DFT results

- Co12Ni17 in I-43m, cubic: r²SCAN V/N 11 Å3/atom
- Hf3GaPb2B3 in P321, trigonal: GGA-PBEsol ρ_calc 11.99 g/cc, ΔE vs. competing phases 103 meV per atom, density of states at the Fermi level 0.24 per eV per atom
- Pb3CdRu4O14 in C2, monoclinic: r²SCAN elastic shear modulus 78 GPa, E 197 GPa
- Zn2PtO4 in Cm, monoclinic: r²SCAN calculated bandgap 1.7 eV
- Ba2Ta7O8NS in P4/nmm: r²SCAN area-averaged γ of the equilibrium crystal shape (ECS) 0.59 J/m2, dominant facet family's share of the equilibrium crystal shape (ECS) area 72 %, Wulff shape flatness 5.26, Wulff shape elongation 1, formation energy ΔEf for a 5 nm crystallite -2.238 eV atom⁻¹
- Hf2Ta2PdSe in P4/nmm, tetragonal: rev-vdW-DF2 ρ_calc 13.19 g/cc, ΔE vs. competing phases 124 meV per atom, density of states at the Fermi level 0.66 per eV per atom
- MgGa2SnP4 in I-4: r²SCAN ρ_calc 3.75 g/cc, cohesive energy (E_coh) 3.47 eV atom⁻¹
- Hg2GeTe2Se2 in C2, monoclinic: r2SCAN+rVV10 B0 34 GPa